When face-centered cubic iridium is calculated with GGA-PBE, the N(E) within ~0.4 eV of EF is 0.998 states/eV per atom.
We ran GGA-PBE on Ni3SSe2 (P3m1) and found that its N(E) within ~0.4 eV of EF is 0.814 states/eV per atom.
When CuNi2O3 (C2/m) is calculated with r²SCAN, the N(E) within ~0.4 eV of EF is 0.391 states/eV per atom, the near-EF spin polarization is -2.90 % and the largest single-site spin moment (m_max) is 1.512 μ_B.
When Sr2MnO3Cl (P4/nmm) (spins ferromagnetic) is calculated with rSCAN, the N(E) within ~0.4 eV of EF is 0.139 states/eV per atom, the near-EF spin polarization is 100 % and the largest single-site spin moment (m_max) is 3.631 μ_B.
We ran GGA-PBEsol on Hf2Ag (Cmcm) and found that its N(E) within ~0.4 eV of EF is 1.034 states/eV per atom.
We ran GGA-PBE on CrFePd2P2 (P-62m) and found that its N(E) within ~0.4 eV of EF is 0.709 states/eV per atom, its near-EF spin polarization is -34.05 % and its largest single-site spin moment (m_max) is 2.623 μ_B.
We ran WC on W2MoCrC4 (Cm) and found that its N(E) within ~0.4 eV of EF is 0.246 states/eV per atom.
When In3Na5O4 (Pmm2) is calculated with GGA-PBE, the N(E) within ~0.4 eV of EF is 0.132 states/eV per atom.
We ran GGA-PBEsol on La2ScIn9 (P-3m1) ((0001) in-plane biaxial strain of +3%) and found that its N(E) within ~0.4 eV of EF is 0.513 states/eV per atom and its mean in-plane stress (negative in compression) is 2.667 GPa.
When GeSi9C2 (Cm) ((010) in-plane biaxial strain of -1.5%) is calculated with GGA-PBEsol, the N(E) within ~0.4 eV of EF is 0.128 states/eV per atom, the strain energy is 5.478 meV per atom and the mean in-plane stress (negative in compression) is -3.533 GPa.
We ran GGA-PBEsol on Al8C3N4 (R-3m) and found that its N(E) within ~0.4 eV of EF is 0.093 states/eV per atom.
We ran revPBE on NiCu2O4 (I41/a) and found that its N(E) within ~0.4 eV of EF is 0.530 states/eV per atom.
When Ti4FeS8 (F-43m) is calculated with WC, the N(E) within ~0.4 eV of EF is 0.645 states/eV per atom, the near-EF spin polarization is -44.66 % and the largest single-site spin moment (m_max) is 2.917 μ_B.
When HfTi3Si4 (Pm) is calculated with GGA-PBE, the N(E) within ~0.4 eV of EF is 0.391 states/eV per atom.
When NbWMo2Se8 (Imm2) is calculated with r²SCAN, the N(E) within ~0.4 eV of EF is 0.244 states/eV per atom.
When WTi3O8 (P2/m) (under 7.5 GPa pressure) is calculated with LDA (VWN), the N(E) within ~0.4 eV of EF is 0.380 states/eV per atom.